{"compound": "Si₂C", "space_group": "P2/m, no. 10", "system": "neutral interstitial C, supercell size: 24 atoms, chemical potential limit: Si-rich", "method": "LAK", "remark": "doubtful: it includes the strain energy of another functional's geometry", "defect formation energy [eV]": 1.4}
{"compound": "MnFe4CoNi2", "space_group": "P2/m", "system": "neutral Mn-on-Co antisite, 32-atom cell, from the pure elements", "method": "PBEsol", "remark": "doubtful", "defect formation energy [eV]": 0.0}
{"compound": "Pd₁₂In₃Sb", "space_group": "P4/mmm, no. 123", "system": "neutral Pd vacancy defect (site 5 of 5), relative to the pure elements, supercell of 32 atoms", "method": "r2SCAN", "defect formation energy [eV]": 0.9}
{"compound": "PtAlO₄", "space_group": "I4₁md, no. 109", "system": "neutral Pt vacancy defect, relative to the pure elements, supercell of 24 atoms", "method": "r2SCAN+SOC", "remark": "doubtful: it includes the strain energy of another functional's geometry", "defect formation energy [eV]": 9.0}
{"compound": "ScInS₃", "system": "neutral S vacancy defect (next to 1 In and 2 Sc) in a sheet, relative to the pure elements, supercell of 20 atoms", "method": "SevenNet-0 (machine-learned potential)", "defect formation energy [eV]": 1.8}
{"compound": "Y2PtCu4Ga3", "space_group": "P-4m2", "system": "neutral Ga-on-Y antisite, 30-atom cell, from the pure elements", "method": "PBEsol", "defect formation energy [eV]": 2.8}
{"compound": "LaYSbO₂", "space_group": "I4mm, no. 107", "system": "neutral Sb vacancy defect, relative to the pure elements, supercell of 25 atoms", "method": "rev-vdW-DF2", "remark": "doubtful: it includes the strain energy of another functional's geometry", "defect formation energy [eV]": 1.5}
{"compound": "Ca₃InN₃", "space_group": "P6₃/m, no. 176", "system": "neutral H interstitial defect, relative to the pure elements, supercell of 28 atoms", "method": "r2SCAN+D4", "defect formation energy [eV]": -0.3}
{"compound": "Ag₅Cu", "space_group": "P4/mmm, no. 123", "system": "neutral Cu vacancy defect, supercell size: 24 atoms, chemical potential limit: Cu-rich", "method": "PBEsol", "defect formation energy [eV]": 0.6}
{"compound": "Cs₄KCuO₂Se", "space_group": "P4/mmm, no. 123", "system": "neutral Cs-on-K antisite defect, relative to the pure elements, supercell of 36 atoms", "method": "HSE06", "remark": "doubtful: it includes the strain energy of another functional's geometry", "defect formation energy [eV]": 0.1}
{"compound": "ScPd14Zn", "space_group": "P4/mmm", "system": "neutral B interstitial, 32-atom cell, from the pure elements", "method": "optB88-vdW", "remark": "doubtful: it includes the strain energy of another functional's geometry", "defect formation energy [eV]": -0.6}
{"compound": "VPtGa", "space_group": "Cmcm, no. 63", "system": "neutral Pt vacancy defect, relative to the pure elements, supercell of 24 atoms", "method": "r2SCAN", "defect formation energy [eV]": 2.3}
{"compound": "AsOF", "space_group": "Pna21", "system": "neutral F vacancy, 24-atom cell, from the pure elements", "method": "LDA", "remark": "doubtful: it includes the strain energy of another functional's geometry", "defect formation energy [eV]": 4.5}
{"compound": "Na₂CS₃", "space_group": "C2/c, no. 15", "system": "neutral Li interstitial defect, relative to the pure elements, supercell of 36 atoms", "method": "LDA", "remark": "doubtful: it includes the strain energy of another functional's geometry", "defect formation energy [eV]": -1.0}
{"compound": "V₃P", "space_group": "Pm3̄n, no. 223", "system": "neutral O interstitial defect, supercell size: 32 atoms, chemical potential limit: V-rich", "method": "r2SCAN", "defect formation energy [eV]": -0.3}
{"compound": "Co₂AuAgSn₄", "space_group": "P2/m, no. 10", "system": "neutral Co-on-Sn antisite defect (next to 2 Ag, 1 Au, 3 Co and 3 Sn), relative to the pure elements, supercell of 32 atoms", "method": "r2SCAN", "remark": "doubtful: the cells may be in different spin or electronic states, so their differences needn't come from the stated change", "defect formation energy [eV]": 1.3}
{"compound": "Nb₄ZnSi", "space_group": "P4/mcc, no. 124", "system": "neutral Si vacancy defect, relative to the pure elements, supercell of 24 atoms", "method": "r2SCAN", "defect formation energy [eV]": 3.8}
{"compound": "Pb₄SnS₄Se", "space_group": "C2/m, no. 12", "system": "neutral O interstitial defect, relative to the pure elements, supercell of 30 atoms", "method": "PBEsol", "defect formation energy [eV]": -0.3}
{"compound": "Mg₈Pt₂Bi₃", "space_group": "Cmmm, no. 65", "system": "neutral Mg-on-Pt antisite defect, relative to the pure elements, supercell of 26 atoms", "method": "SevenNet-0 (machine-learned potential)", "defect formation energy [eV]": 3.0}
{"compound": "CaMg₈Al₄", "space_group": "C2/m, no. 12", "system": "neutral Ca-on-Mg antisite defect (14-fold site), relative to the pure elements, supercell of 26 atoms", "method": "PBEsol", "defect formation energy [eV]": -0.1}
{"compound": "Hf₅Zn", "space_group": "P4/mmm, no. 123", "system": "neutral interstitial Hf, supercell size: 24 atoms, chemical potential limit: Zn-rich", "method": "r2SCAN", "defect formation energy [eV]": 4.4}
{"compound": "Hf2SiAsTe2", "system": "neutral Hf-on-Te antisite in a sheet, 54-atom cell, from the pure elements", "method": "HSE06", "remark": "doubtful: it includes the strain energy of another functional's geometry", "defect formation energy [eV]": 5.3}
{"compound": "MgFe₂", "space_group": "Fd3̄m, no. 227", "system": "neutral Mg vacancy defect, supercell size: 24 atoms, chemical potential limit: Mg-rich", "method": "SevenNet-l3i5 (machine-learned potential)", "defect formation energy [eV]": 1.5}
{"compound": "ZrNbMo", "space_group": "Imma, no. 74", "system": "neutral Mo-on-Zr antisite defect, relative to the pure elements, supercell of 36 atoms", "method": "rev-vdW-DF2", "remark": "doubtful: it includes the strain energy of another functional's geometry", "defect formation energy [eV]": 1.2}